First-principles data

We ran DFT-r2SCAN on YCu$_{2}$Si$_{2}$ (I4/mmm, no. 139) (remark: not checked against measurements) and found that its Fermi surface area (both spin channels included) is 19.1 Å⁻², its average Fermi velocity is 8.35 ×10⁵ m/s and its g(E$_{F}$), electronic density of states per atom at the Fermi level is 0.234 states/(eV atom). When L11 PtCu (R-3m) is calculated with DFT-PBEsol (remark: not checked against measurements), the Fermi surface area (both spin channels included) is 37.4 Å⁻², the average Fermi velocity is 8.27 ×10⁵ m/s and the g(E$_{F}$), electronic density of states per atom at the Fermi level is 0.389 states/(eV atom). We ran RPBE on Cu3Au-type HfRh$_{3}$ (remark: not checked against measurements) and found that its Fermi surface area (both spin channels included) is 41.1 Å⁻², its average Fermi velocity is 5.08 ×10⁵ m/s and its g(E$_{F}$), electronic density of states per atom at the Fermi level is 0.959 states/(eV atom). We ran RPBE on Os (P6$_{3}$/mmc, no. 194) (remark: not checked against measurements) and found that its Fermi surface area (both spin channels included) is 53.9 Å⁻², its average Fermi velocity is 7.89 ×10⁵ m/s and its g(E$_{F}$), electronic density of states per atom at the Fermi level is 0.624 states/(eV atom). When L12 HfIr$_{3}$ is calculated with r²SCAN + spin-orbit coupling (remark: not checked against measurements), the Fermi surface area (both spin channels included) is 34.0 Å⁻², the average Fermi velocity is 5.39 ×10⁵ m/s and the g(E$_{F}$), electronic density of states per atom at the Fermi level is 0.686 states/(eV atom). We ran LAK on Ca$_{2}$MgPd$_{2}$ (Immm, no. 71) (remark: not checked against measurements) and found that its Fermi surface area (both spin channels included) is 21.5 Å⁻², its average Fermi velocity is 7.85 ×10⁵ m/s and its g(E$_{F}$), electronic density of states per atom at the Fermi level is 0.406 states/(eV atom). We ran RPBE on D022 NbPd$_{3}$ (I4/mmm, no. 139) (remark: not checked against measurements) and found that its Fermi surface area (both spin channels included) is 22.5 Å⁻², its average Fermi velocity is 5.12 ×10⁵ m/s and its g(E$_{F}$), electronic density of states per atom at the Fermi level is 0.516 states/(eV atom). When B1 HfN is calculated with DFT-PBEsol (remark: not checked against measurements), the Fermi surface area (both spin channels included) is 47.3 Å⁻², the average Fermi velocity is 11.5 ×10⁵ m/s and the g(E$_{F}$), electronic density of states per atom at the Fermi level is 0.301 states/(eV atom).